Calculated properties

ZrWAlC (P-6m2), neutral N interstitial, 32-atom cell, from the pure elements by PW91 (remark: doubtful: it includes the strain energy of another functional's geometry) -> formation enthalpy -1.1 eV
Mg4Se3Te (Cm), neutral Mg vacancy (site 2 of 4), 32-atom cell, from the pure elements by GGA-PBEsol -> formation enthalpy 3.8 eV
Zn5SSe3Te (Imm2), neutral Se monovacancy (site 2 of 3), 30-atom simulation cell, with respect to the elemental phases by PBE+D3(BJ) (remark: doubtful: it includes the strain energy of another functional's geometry) -> formation enthalpy 3.7 eV
InGaTe2 (R-3m), neutral Te monovacancy, 28-atom simulation cell, with respect to the elemental phases by MS2 (remark: doubtful: it includes the strain energy of another functional's geometry) -> formation enthalpy 2.0 eV
TaMoCN (P-6m2), neutral Mo-on-Ta antisite defect (next to 6 N), 32-atom simulation cell, with respect to the elemental phases by r2SCAN meta-GGA -> formation enthalpy 0.8 eV
B2 cobalt monoaluminide (Pm-3m), neutral Al monovacancy, 32-atom supercell, Al-rich conditions by DFT-LDA (remark: doubtful: it includes the strain energy of another functional's geometry) -> formation enthalpy 3.6 eV
MnZnS2 (Cm), neutral Zn-on-Mn antisite defect, 32-atom simulation cell, with respect to the elemental phases by MACE-MPA-0 (machine-learned potential) -> formation enthalpy -0.6 eV
TaMoN2 (P-6m2), neutral Mo-on-Ta antisite defect, 36-atom simulation cell, with respect to the elemental phases by DFT-LDA (remark: doubtful: it includes the strain energy of another functional's geometry) -> formation enthalpy 1.3 eV
Sn2PtSSe5 (P3m1), neutral S-on-Sn antisite defect (site 2 of 2), 36-atom simulation cell, with respect to the elemental phases by PET-OMat-S (machine-learned potential) (remark: doubtful: it includes the strain energy of another functional's geometry) -> formation enthalpy 2.2 eV
CsVBr3 (P6_3/mmc), neutral Br monovacancy, 30-atom simulation cell, with respect to the elemental phases by r2SCAN+D3(BJ) (remark: not the ground state; doubtful: it includes the strain energy of another functional's geometry) -> formation enthalpy 3.9 eV
Mo4STe7 (P3m1), neutral Cu interstitial, 36-atom simulation cell, with respect to the elemental phases by SevenNet-l3i5 (machine-learned potential) (remark: doubtful: it includes the strain energy of another functional's geometry) -> formation enthalpy 0.7 eV
HfPdBi (I4mm), neutral Hf-on-Bi antisite defect, 27-atom simulation cell, with respect to the elemental phases by GGA-PBEsol (remark: doubtful: it includes the strain energy of another functional's geometry) -> formation enthalpy -0.1 eV
SnGeSb4Te8 (P1), neutral Te monovacancy (site 3 of 8), 28-atom simulation cell, with respect to the elemental phases by PET-OMat-S (machine-learned potential) (remark: doubtful) -> formation enthalpy 1.2 eV
GeSi5N8 (Pm), neutral Si monovacancy (site 5 of 5), 28-atom simulation cell, with respect to the elemental phases by GGA-PBEsol -> formation enthalpy 11.8 eV
Ru2CoCuAl8 (P4/mmm), neutral N interstitial, 24-atom simulation cell, with respect to the elemental phases by DFT-LDA (remark: doubtful: it includes the strain energy of another functional's geometry) -> formation enthalpy -1.2 eV
Cd2Sn2SSe3 (R3m), neutral Sn monovacancy (next to 6 Se), 32-atom simulation cell, with respect to the elemental phases by PET-MAD-S 1.6 (machine-learned potential) -> formation enthalpy 0.8 eV